Computed values

formula & symmetry & functional & remark & alloy formation enthalpy from the R3m parent compounds Al$_2$O$_3$ and Ga$_2$O$_3$ [meV atom⁻¹] \\
\hline
monoclinic AlGaO$_3$ & Pm & PW91 & doubtful: it includes the strain energy of another functional's geometry & 9.859 \\